B2GP-PLYP-D3(BJ)//ωB97X-D3(BJ) run on the gas-phase dissociative ionization e⁻ + AlH(nBu) → AlH + nBu⁺ (rearranged) + 2 e⁻ (remark: not checked against measurements) finished: minimum energy thermochemically required for the reaction at 0 K = 8.81 eV
HISS + transition-state theory with r²SCAN prefactors run on an O vacancy in amorphous Ga-Zn oxide (Ga:Zn = 1:1), 162-atom sample no. 5 (remark: a learned potential made the glass; not checked against measurements; the highest saddle's energy is only estimated; a lower path may be missing) finished: log10 D_eff [cm²/s] (T = 100 °C, E_F = CBM, trapping at q = 0) = -36.9, log10 D_eff [cm²/s] (T = 200 °C, E_F = CBM, trapping at q = 0) = -28.9, log10 D_eff [cm²/s] (T = 300 °C, E_F = CBM, trapping at q = 0) = -23.8, log10 D_eff [cm²/s] (T = 400 °C, E_F = CBM, trapping at q = 0) = -20.4
transition-state theory on ωB97M-V//r²SCAN+rVV10 run on a-Ta2O5 with an OH site density of 4.7 sites/nm², reaction [C5H13O2Si]* + Ru(tmm)(CO)3 → [C5H13O2Si]Ru(tmm)(CO)2* + CO (Ru(tmm)(CO)3 = tricarbonyl(trimethylenemethane)ruthenium) at a full inhibitor layer of trimethoxy(propyl)silane (bound by Si(nPr)(OMe)3 + H* → SiC5H13O2* + CH4O; 1.6 per nm²), less one molecule per cell,, surface cell area 1.27 nm², p = 10 Pa (remark: not checked against measurements; an unconfirmed saddle; one patch of a glass that a learned potential made; the slab has a lower form; with estimated vibrations) finished: log k (base 10, k in s⁻¹) for the surface reaction from the adsorbed state at 250 °C = -5.4
r²SCAN+rVV10 run on Cl2 adsorbed on Mo(110)-(2×1)-O with 0.5 ML O in threefold hollows, coverage 0.89 per nm², reacted: split into 2 × Cl (on Mo), 1 Cl-Cl bond opened finished: shortest Cl(adsorbate)-Mo(surface) bond length = 2.48 Å
PBE0-D3(BJ) on r²SCAN+rVV10 geometries run on amorphous Hf2Si2O5N2, reaction Hf-N + H2O → Hf-OH + H-N of one molecule with one Hf-N bond, at one 2.01 Å bond picked for a low transition state, with the attacked Hf bonded to 3 O and 2 N, and the leaving N to 4 Hf at angles of 96°, 103° and 151° to the bond (remark: a learned potential made the glass; the attacked bond doesn't fully break) finished: theoretical Γ-point band gap of the cell at the transition state = 4.77 eV, theoretical Γ-point electronic gap of the cell in the reaction's final state = 4.85 eV
one-shot HSE06 on r²SCAN+rVV10 orbitals and geometries run on a free-standing (010) film of 5 cation layers cut from polar orthorhombic (Pca21) Hf0.5Zr0.5O2, polar axis c, Hf and Zr in alternate planes, bare (remark: not checked against measurements) finished: specific surface energy (mean of both faces) = 1.93 J m-2, relative energy ΔE referenced to monoclinic P21/c bulk = 707.1 meV per cation, parent-crystal ΔE vs. bulk monoclinic (P21/c) = 66.1 meV per cation
r2SCAN meta-GGA run on asymmetric Σ3 [1-10] tilt boundary of a (77-8)/(-1-14) bicrystal of bcc W finished: shortest W-W contact = 2.55 Å
rev-vdW-DF2 run on Mo(cyclo[CCHCHCHCH])Cp adsorbed on Si-terminated Mo3Si(110) finished: net atoms-in-molecules (AIM) charge of the adsorbate = -0.43 e, ΔWF on adsorption, 2.03 nm² per adsorbate = -0.52 eV, maximum harmonic vibrational wavenumber of the adsorbate = 3155 cm^-1
ωB97M-V//ωB97X-D3(BJ) run on gas-phase dissociative electron attachment e⁻ + BH2Et → BHEt + H⁻ (remark: not checked against measurements) finished: minimum energy thermochemically required for the reaction at 0 K = 3.71 eV
PBEsol + transition-state theory with r²SCAN vibrations run on Al2La [Fd-3m], 0.2 at.% excess Al (remark: the same calculation in r2SCAN missed its lab check on diffusion in compounds; a lower path may exist) finished: diffusion activation energy Q of La for net transport, not tracer diffusion, at 300 °C = 1.18 eV, base-10 logarithm of the net-transport diffusion coefficient of lanthanum, as distinct from its tracer value, in cm²/s at 100 °C = -21.3, base-10 logarithm of the net-transport diffusion coefficient of lanthanum, as distinct from its tracer value, in cm²/s at 300 °C = -15.7, base-10 logarithm of the net-transport diffusion coefficient of lanthanum, as distinct from its tracer value, in cm²/s at 400 °C = -14.1
DD-RSH-CAM run on C-type Sc2O3, Cu interstitial (Cu_i) (remark: a lower state may be missing; this method missed its lab check on levels) finished: photoluminescence linewidth at room temperature for recombination of a conduction-band electron with the defect in charge state +2 = 0.81 eV
RPBE//r²SCAN+rVV10 run on a rearranged form of bare monoclinic HfO2(001), after replacing 5.7 O per nm² by 2 Cl each, 1.05 nm² cell (remark: a rebuilt layer, which a real surface needn't reach) finished: vacuum level shift relative to the unmodified surface, referenced to the electrostatic potential deep in the slab = 0.50 eV
HSE06 hybrid DFT run on Si dangling bond (backed by two Si and one O) with P in place of the Si near the interface of Al2O3 on Si(001), bottom interface Si(001)/Al2O3, no. 2, 0.6 Å on the Si side (remark: one site in one model; this method missed its lab check) finished: isotropic P-31 HFC of the atom with the most spin, q = -1 = 121.5 MHz
r2SCAN meta-GGA run on amorphous 1:2:1 indium-gallium-zinc oxide, O atom (bonded to 2 Ga and 1 Zn; to 3 Ga and 1 Zn without the defect; 2.66 Å from the defect) at an O vacancy holding two H (charge 0; as two H on metals; the missing O was bonded to 1 In, 2 Ga and 1 Zn; nearest metals Ga at 1.8 Å, Ga at 2.1 Å, In at 2.1 Å, Zn at 2.6 Å and Zn at 3.6 Å) (remark: such values missed their lab check; a learned potential made the glass) finished: ¹⁷O NMR quadrupolar coupling parameter C_Q = -4.67 MHz, EFG tensor asymmetry = 0.78
r2SCAN meta-GGA run on regular O atom near the a-HfO2/a-InGaZn4O7 interface, 1.8 Å into the amorphous HfO2 from interface 2, total charge +1, reaction: O-H → H on another O, sought towards the channel's middle (remark: one path at one site in one model; not checked against measurements) finished: activation energy of the forward reaction = 0.80 eV, reverse barrier = 0.18 eV, energy difference between final and initial states, E_f − E_i = 0.62 eV
r²SCAN+rVV10 run on one Cl atom on free-standing graphene with a single C vacancy, at the transition state for passing through finished: perpendicular distance to the sheet mid-plane = 0.17 Å, net atomic charge of Cl from Bader analysis = -0.06 e, magnetic moment in the PAW sphere of Cl = 0.04 μB, nearest-neighbour Cl(guest)–C(sheet) separation = 1.68 Å, greatest distance by which a membrane atom is displaced = 1.33 Å, deformation energy E_def of the sheet = 2.55 eV
r²SCAN+rVV10 run on Zn and Mo co-doped wurtzite AlN (37.5% and 12.5% of cation sites, respectively), cell and ions relaxed to zero stress, single Al24Zn18Mo6N48 SQS cell (remark: only r2SCAN+rVV10 found the lowest electronic state; an electronic state is unsure) finished: effective number of nearest neighbors of N = 3.7, average bond length of N = 1.918 Å
DD-PBE0 run on N on O's site in amorphous In-Ga-Zn oxide (In:Ga:Zn = 1:1:4), at an O site originally bonded to Zn at 1.91 Å, Zn at 1.95 Å, Zn at 1.96 Å, In at 2.18 Å, Fermi level at the conduction band minimum, against ½N2 and ½O2 (remark: a learned potential made the glass; not checked against measurements, and a related check on crystals missed; a single hole may be bound too weakly; one site in one model) finished: defect formation energy, q = 0 = 4.96 eV
HSE06-D3//r²SCAN+rVV10 run on AlMe2Cl adsorbed on GaAs(100)-(2×2), ending in As-S pairs, coverage 0.78 per nm², intact (remark: not checked against measurements) finished: adsorption energy with respect to 1/2 (AlMe2Cl)2(g) = -0.74 eV
RPBE//rev-vdW-DF2 run on dissociation of adsorbed AlCl3I into adsorbed AlCl2I and Cl on the Al/Sc-terminated Al3Sc(111) surface finished: forward barrier E_a,fwd, referenced to the adsorbed reactant = 0.34 eV
r²SCAN+rVV10 run on WOCl4 on Si(100)-(2×1) with each dimer atom capped by a single Cl, not dissociated, surface concentration 0.85E14 cm-2 finished: shortest W(adsorbate)-Cl(surface) bond length = 3.32 Å, largest Δd(W-Cl) on adsorption = 0.010 Å, largest Δd(W-O) on adsorption = -0.001 Å
HSE06-D3(BJ)//r²SCAN+rVV10 run on a-SiO2 with an OH site density of 4.1 sites/nm², reaction O-H* + BCl3 → O-BCl2* + HCl, supercell area of 1.45 nm² (remark: r2SCAN+rVV10 missed its lab check on barriers; one patch of a glass that a learned potential made; the slab has a lower form) finished: activation barrier relative to the adsorbed state = 0.38 eV, TS energy relative to separated reactants = -0.49 eV
ωB97M-V//r²SCAN+rVV10 run on clean MgO(100) slab, reaction MgCl2(PMe3)* + 2 H* (on O) → Mg vacancy holding 2 H + MgCl2(PMe3)(g) at a top Mg atom (originally bonded to 5 O), cell area 1.41 nm² (remark: not checked against measurements; a state may be metastable) finished: E_des of the etch product = 3.15 eV
RPBE run on RuAl [Pm-3m], under uniaxial strain perpendicular to (111), in-plane lattice parameters fixed (remark: past the first instability in r2SCAN) finished: true stress at 18% elongation = 27.7 GPa, true stress at 21% elongation = 28.1 GPa, true stress at 24% elongation = 28.0 GPa, true stress at 27% elongation = 28.2 GPa, true stress at 30% elongation = 28.3 GPa, true stress at 33% elongation = 28.3 GPa
HSE06 on r²SCAN geometries run on amorphous In-Ga-Zn oxide (In:Ga:Zn = 10:1:1), In atom (bonded to 6 O; 3.53 Å from the defect) at interstitial H (charge +1; as a hydroxyl; nearest metals In at 2.5 Å, In at 2.6 Å, Zn at 2.8 Å, In at 3.1 Å and Ga at 3.3 Å) (remark: such values missed their lab check, which had only other elements; a learned potential made the glass) finished: indium-115 quadrupolar coupling C_Q = -235 MHz
r²SCAN+rVV10//rev-vdW-DF2 run on H* on Rh(111) with 6.0 pre-adsorbed CH3C* per nm², A = 1.01 nm² (remark: the same calculation in rev-vdW-DF2 missed its lab check on clean surfaces; the slab's lower magnetic state isn't used) finished: E_f [reference species: H2(g)] = -0.64 eV, change in adsorption energy relative to the clean surface (positive = weaker binding) = -0.01 eV
BEEF-vdW on rev-vdW-DF2 geometries run on adsorbate-free Cu(100) surface, ordered monolayer of the phosphonic acid C4H11O3P (R-PO(OH)2 → RPO3H* + ½ H2, R = butyl), molecules packed at 5.26 per nm², 2 to a cell (remark: this kind of calculation missed its lab check; such changes were mostly too negative; a proton has passed between the heads, so the equation gives their average form) finished: work function shift ΔΦ on coating = -0.70 eV
binary-encounter-Bethe (BEB) theory on Hartree-Fock orbitals with an ωB97M-V threshold run on gaseous CoH(chd), name: (1,3-cyclohexadiene)hydridocobalt (remark: not checked against measurements; Hartree-Fock's electronic state may differ from DFT's) finished: ⟨σ_ion v⟩ for Maxwellian electrons at kT_e = 2 eV = 6.3e-16 m³/s, ⟨σ_ion v⟩ for Maxwellian electrons at kT_e = 3 eV = 4.1e-15 m³/s, ⟨σ_ion v⟩ for Maxwellian electrons at kT_e = 5 eV = 2.3e-14 m³/s, ⟨σ_ion v⟩ for Maxwellian electrons at kT_e = 10 eV = 1.1e-13 m³/s
rev-vdW-DF2 run on adsorbate-free Cu2O(111), ordered monolayer of the sulfonic acid C6H6O3S (R-SO3H → RSO3* + H*, R = phenyl, H* on a surface anion), molecules packed at 4.84 per nm², 3 to a cell (remark: not checked against measurements; a non-stoichiometric surface may be more stable; not every molecule is bonded to the surface; protons moved, so the layer isn't quite the equation's product; includes a rearrangement of the surface) finished: average reaction energy per adsorbate (uncoated surface and gas as reference, negative = favourable) = -1.75 eV, reaction energy per unit area relative to the uncoated surface and gas-phase molecules (negative = favorable) = -8.5 eV/nm²
r2SCAN meta-GGA run on Si-site-doped SiGe (F-43m) with 3.7×10²⁰ In atoms per cm³ (1.56% of that sublattice), neutral dopants arranged periodically in an ordered alloy, fixed undoped r2SCAN cell, without spin-orbit interaction (remark: not checked against measurements) finished: ε_v − ε_F = 0.181 eV, ε_c − ε_F = 0.869 eV
ωB97M-V/C-PCM//B3LYP-D4 run on aqueous cleavage of the Si-P bond of SiH2(OH)-PH2 (a cluster model of phosphorus-doped silicon) by HF, 3 additional explicit water molecules, 1 M etchant, associative pathway, not the lowest path found (remark: this method missed its lab check) finished: largest free energy barrier at 25 °C measured from the reactants or any preceding minimum = 69.1 kJ mol⁻¹
r²SCAN + transition-state theory with r²SCAN vibrations run on TiSi2 [Fddd], Ti-rich by 0.2 at.%, a < b < c (remark: this method missed its lab check on diffusion in compounds; leaves out a mechanism that could be faster; a lower path may exist) finished: activation energy for net-transport (non-tracer) diffusion of Ti along the c axis at 300 °C = 3.27 eV, log10 D_Ti (cm²/s) at 100 °C, ∥ c, net transport, not tracer = -45.7, log10 D_Ti (cm²/s) at 300 °C, ∥ c, net transport, not tracer = -30.3, log10 D_Ti (cm²/s) at 400 °C, ∥ c, net transport, not tracer = -26.0, Arrhenius pre-exponential term for net Ti transport diffusivity along [001], not tracer diffusivity = 0.03 cm²/s, ΔV* for Ti diffusion ∥ c (net transport, not tracer) = 0.50 atomic volumes